Computed values

According to HSE06, InAl2Ga2Sb5 in Cm (Cm order) has a V/N of 30 Å³ per atom.